Simulation summary

[RPBE] InGa3N4 (space group P3m1), on the lattice of InAl3N4: average electron effective mass = 0.15 mₑ
[DFT (PBEsol)] LuCuPI (space group P3m1): average electron effective mass = 0.44 mₑ
[DFT (PBE)] SrI2 (space group Fm-3m, #225), +3% biaxial strain in the (001) plane (remark: doubtful): average electron effective mass = 0.55 mₑ
[DFT (PBE)] MgCd5S3Se3 (space group P3m1, #156): average electron effective mass = 0.11 mₑ
[revPBE] VCoSi (space group F-43m, #216): average electron effective mass = 0.36 mₑ
[GFN1-xTB (tight binding)] WMo3Se8 (space group Imm2, #44), +1.6% biaxial strain in the (010) plane: average electron effective mass = 0.85 mₑ
[DFT-LDA] Ba3ZrTi2O9 (space group Amm2, #38), +1% biaxial strain in the (001) plane (remark: doubtful: the result may have an error that comes from the set-up or the analysis): average electron effective mass = 0.71 mₑ
[DFT (PBEsol)] Mn4Te3Se (space group R-3m, #166) (remark: doubtful: the gap is so narrow that the bands may be inverted): average electron effective mass = 0.58 mₑ
[DFT (PBEsol)] monoclinic NaOH, +0.75% biaxial strain in the (010) plane: average electron effective mass = 0.46 mₑ
[DFT-LDA] demicheleite-(Cl) (BiSCl) (space group Pnma, #62), +0.5% biaxial strain in the (001) plane: average electron effective mass = 0.38 mₑ
[optB88-vdW] Pb2ZrSnO6 (space group Pmm2), +1% biaxial strain in the (001) plane: average electron effective mass = 0.45 mₑ
[DFT-LDA] Sn4S2TeSe (space group Pm, #6), +2.4% biaxial strain in the (001) plane, other dimensions held (remark: doubtful): average electron effective mass = 0.37 mₑ
[rev-vdW-DF2] MoSeTe (space group P-3m1), +1.2% biaxial strain in the (0001) plane: average electron effective mass = 0.60 mₑ
[SCAN] defect chalcopyrite HgGa2S4: average electron effective mass = 0.21 mₑ
[r²SCAN+D3(BJ)] demicheleite-(Br) (BiSBr), +3.6% uniaxial strain along [010], other dimensions held: average electron effective mass = 0.45 mₑ
[r2SCAN meta-GGA] CdZn4SSe4 (space group Imm2): average electron effective mass = 0.13 mₑ